Ag2GeKNaS4 (#22), elements: Ag and K
functional: r2SCAN+rVV10
lowest Ag–K antisite pair formation energy: 0.70 eV